Formula	System	Functional	m_Mn, magnetic moment of the Mn solute [Bohr magnetons]
Σ3 (111)[1-10] symmetric tilt grain boundary of CsCl-structured NiAl with substitutional Mn on Ni sites	with 3.52 solute atoms per square nanometre	DFT-LDA	2.00